Computed values

| compound | system | method | remark | result |
|---|---|---|---|---|
| the second intermediate in the aqueous cleavage of the Si-Si bond of Si(OH)3-SiH2SiH3 (a cluster model of silicon) by OH⁻ | 3 further explicit waters, etchant at 1 mol/L, associative path; at this point: with the bond broken and a new group on the center | B3LYP-D4/C-PCM | - | Si–Si distance to the leaving group 4.233 Å |
| first transition state in the aqueous cleavage of the Si-Si bond of SiH(OH)-Si on an edge of a ten-atom cage cut from silicon and capped with H, as on a (100) face (a cluster model of silicon) by water (helped by H3PO4) | 3 further explicit waters, etchant at 1 mol/L, associative path; at this point: Si-O forms and 2 H transfers | B3LYP-D4/C-PCM | - | Si–Si distance to the leaving group 2.491 Å; abs(ν_imag) 342 1/cm; length of the forming Si–O bond 1.915 Å; bond angle between the attacking and departing groups 171 deg |
| the second transition state in the aqueous cleavage of the Si-Si bond of SiF3-Si(SiH3)2GeH3 (a cluster model of SiGe) by OH⁻ | 3 further explicit waters, etchant at 1 mol/L, associative path; at this point: Si-O forms | B3LYP-D4/C-PCM | - | Si–Si distance to the leaving group 2.389 Å; abs(ν_imag) 75 1/cm; length of the forming Si–O bond 2.351 Å; bond angle between the attacking and departing groups 81 deg |
| third transition state in the aqueous cleavage of the Si-Si bond of SiH-Si at a corner of a ten-atom cage cut from silicon and capped with H, as on a (111) face (a cluster model of silicon) by water (helped by H3PO4) | 3 further explicit waters, etchant at 1 mol/L, associative path; at this point: 2 H transfers | B3LYP-D4/C-PCM | - | Si–Si distance to the leaving group 4.128 Å; abs(ν_imag) 632 1/cm |
| second transition state in the aqueous oxidation of the Si-Si bond of SiHF-Si on an edge of a ten-atom cage cut from silicon and capped with H, as on a (100) face (a cluster model of silicon) by H2O2 with HF | 3 further explicit waters, etchant at 1 mol/L, its parts already together, multistep oxidation; at this point: Si-O forms, Si-Si breaks, O-O breaks and H transfer | B3LYP-D4/C-PCM | - | Si–Si distance to the leaving group 2.480 Å; abs(ν_imag) 274 1/cm |
| TS2 for aqueous F⁻ cleavage of the Si-Si bond of Si(SiH3)F2-SiH3 (silicon cluster model) | 2 further explicit waters, etchant at 1 mol/L, associative path; at this point: Si-O forms and Si-Si breaks | B3LYP-D4/C-PCM | - | Si–Si distance to the leaving group 3.573 Å; abs(ν_imag) 41 1/cm; length of the forming Si–O bond 2.823 Å; bond angle between the attacking and departing groups 99 deg |
| intermediate in the aqueous cleavage of the Si-Si bond of SiHF2-SiH3 (a cluster model of silicon) by HF with H3O⁺ | 3 further explicit waters, etchant at 1 mol/L, its parts already together, associative path; at this point: adduct | B3LYP-D4/C-PCM | - | Si–Si distance to the leaving group 2.352 Å |
| first transition state in the aqueous oxidation of the Si-Si bond of SiHF-Si on an edge of a ten-atom cage cut from silicon and capped with H, as on a (100) face (a cluster model of silicon) by H2O2 with NH3 | 3 further explicit waters, etchant at 1 mol/L, its parts already together, multistep oxidation; at this point: Si-O forms and H transfer | B3LYP-D4/C-PCM | - | Si–Si distance to the leaving group 2.351 Å; abs(ν_imag) 626 1/cm; length of the forming Si–O bond 2.466 Å; bond angle between the attacking and departing groups 87 deg |
| the intermediate in the aqueous cleavage of the Si-Si bond of Si(OH)3-SiH2BH3⁻ (a cluster model of boron-doped silicon) by OH⁻ | 3 further explicit waters, etchant at 1 mol/L, associative path; at this point: adduct | B3LYP-D4/C-PCM | continuum solvation is poor at so high a charge | Si–Si distance to the leaving group 2.366 Å |
| second transition state in the aqueous cleavage of the Si-Si bond of SiF3-SiH3 (a cluster model of silicon) by acid hydrolysis with H3O⁺ | 3 further explicit waters, etchant at 1 mol/L, associative path; at this point: Si-Si breaks and H transfer | B3LYP-D4/C-PCM | - | Si–Si distance to the leaving group 3.131 Å; abs(ν_imag) 207 1/cm |
| the third transition state in the aqueous cleavage of the Si-Si bond of SiH3-SiH3 (a cluster model of silicon) by OH⁻ | 2 further explicit waters, etchant at 1 mol/L, associative path; at this point: H transfer | B3LYP-D4/C-PCM | - | Si–Si distance to the leaving group 4.116 Å; abs(ν_imag) 1027 1/cm |
| first transition state in the aqueous oxidation of the Si-Si bond of SiH(OH)-Si on an edge of a ten-atom cage cut from silicon and capped with H, as on a (100) face (a cluster model of silicon) by H2O2 with HCl | 3 further explicit waters, etchant at 1 mol/L, its parts already together, multistep oxidation; at this point: Si-O forms and H transfer | B3LYP-D4/C-PCM | - | Si–Si distance to the leaving group 2.363 Å; abs(ν_imag) 473 1/cm; length of the forming Si–O bond 1.951 Å; bond angle between the attacking and departing groups 88 deg |
| second transition state in the aqueous oxidation of the Si-Si bond of Si(OH)3-SiH2CH3 (a cluster model of carbon-doped silicon) by HO2⁻ | 3 further explicit waters, etchant at 1 mol/L, multistep oxidation; at this point: Si-O forms, Si-Si breaks, O-O breaks and H transfer | B3LYP-D4/C-PCM | - | Si–Si distance to the leaving group 2.455 Å; abs(ν_imag) 430 1/cm |
| first intermediate formed when OH⁻ cleaves the Si-Si bond of SiH2(SiH3)-SiH3 (a cluster model of silicon) in aqueous solution | 6 further explicit waters, etchant at 1 mol/L, associative path; at this point: adduct | B3LYP-D4/C-PCM | - | Si–Si distance to the leaving group 2.527 Å; d(Si–O) of the new bond 1.864 Å; ∠(new ligand–central atom–leaving group) 174 deg |
| second transition state in the aqueous oxidation of the Si-Si bond of SiF3-SiH2SiH3 (a cluster model of silicon) by HO2⁻ | 3 further explicit waters, etchant at 1 mol/L, multistep oxidation; at this point: Si-O forms and 3 H transfers | B3LYP-D4/C-PCM | - | Si–Si distance to the leaving group 2.413 Å; abs(ν_imag) 585 1/cm; length of the forming Si–O bond 1.850 Å; bond angle between the attacking and departing groups 85 deg |
| second TS for breaking the Si-Si bond of SiF3-SiH(SiH3)2 (model cluster for silicon) by HF2⁻ in water | 3 further explicit waters, etchant at 1 mol/L, associative path; at this point: Si-F forms and H transfer | B3LYP-D4/C-PCM | - | Si–Si distance to the leaving group 2.366 Å; abs(ν_imag) 126 1/cm; length of the forming Si–F bond 2.402 Å; bond angle between the attacking and departing groups 79 deg |